Simulation summary

Q: What does TASK give for a Si DB (three O back bonds) with the DB atom replaced by As near the interface of SiO2 on the (0001) and (000-1) faces of 4H-SiC (depth 4.6 Å in a-SiO2 from interface 1, on Si-face 4H-SiC (0001)) (remark: one site in one model; shallow levels aren't counted)?
A: The energetically favored charge state across the whole 4H-SiC bandgap is 0.00 e.

Task: estimate the HSE result for a C dangling bond (backed by three Si) with added H near the interface of Al2O3 on 4H-SiC(0001) (1.1 Å into the 4H-SiC from interface 2, the C face, (000-1), of 4H-SiC against Al2O3) (remark: one site in one model; shallow levels aren't counted; a lower structure may be missing).
Answer: energetically favored charge state across the whole 4H-SiC bandgap 0.00 e